Calculated properties

FeTl2F5 (P4/mmm, tetragonal) by HSE06 -> birefringence at 193 nm from the HSE06 band structure 0.204, 193 nm refractive index calculated with the HSE06 hybrid functional 2.41
MnSiO3 (C2/c, monoclinic) by HSE06 -> birefringence at 193 nm from the HSE06 band structure 0.037, 193 nm refractive index calculated with the HSE06 hybrid functional 1.94
FeLaBaO4 (I4mm, tetragonal) by HSE06 -> birefringence at 193 nm from the HSE06 band structure 0.308, 193 nm refractive index calculated with the HSE06 hybrid functional 2.12
rhombohedral FeBiO3 by HSE06 -> birefringence at 193 nm from the HSE06 band structure 0.037, 193 nm refractive index calculated with the HSE06 hybrid functional 2.38
Cr2MgSe4 (Fd-3m, cubic) by HSE06 -> birefringence at 193 nm from the HSE06 band structure 0.000, 193 nm refractive index calculated with the HSE06 hybrid functional 2.01
Cs2KCrCl6 (Fm-3m) by HSE06 -> birefringence at 193 nm from the HSE06 band structure 0.009, 193 nm refractive index calculated with the HSE06 hybrid functional 2.09
TaTmCa2O6 (Imm2, orthorhombic) by HSE06 -> birefringence at 193 nm from the HSE06 band structure 0.158, 193 nm refractive index calculated with the HSE06 hybrid functional 2.66
monoclinic ScOF (P21/c, monoclinic) by HSE06 -> birefringence at 193 nm from the HSE06 band structure 0.368, 193 nm refractive index calculated with the HSE06 hybrid functional 2.21
Cu2CaO4 (I41/a, tetragonal) by HSE06 -> birefringence at 193 nm from the HSE06 band structure 0.857
Ba3SeO6 (R-3, rhombohedral) by HSE06 -> birefringence at 193 nm from the HSE06 band structure 0.083, 193 nm refractive index calculated with the HSE06 hybrid functional 2.33
Ruddlesden–Popper Ti2Sr3O7 by HSE06 -> birefringence at 193 nm from the HSE06 band structure 0.186, 193 nm refractive index calculated with the HSE06 hybrid functional 2.19
Cs2VF5 (P4/mmm) by HSE06 -> birefringence at 193 nm from the HSE06 band structure 0.112, 193 nm refractive index calculated with the HSE06 hybrid functional 1.58
MoKCs2F6 (Fm-3m, cubic) by HSE06 -> birefringence at 193 nm from the HSE06 band structure 0.000, 193 nm refractive index calculated with the HSE06 hybrid functional 1.64
MnNiF6 (R-3, rhombohedral) by HSE06 -> birefringence at 193 nm from the HSE06 band structure 0.015, 193 nm refractive index calculated with the HSE06 hybrid functional 1.86
VSnO4 (Cmmm, orthorhombic) by HSE06 -> birefringence at 193 nm from the HSE06 band structure 0.279, 193 nm refractive index calculated with the HSE06 hybrid functional 2.24
FePO4 (Cmcm, orthorhombic) by HSE06 -> birefringence at 193 nm from the HSE06 band structure 0.118, 193 nm refractive index calculated with the HSE06 hybrid functional 1.64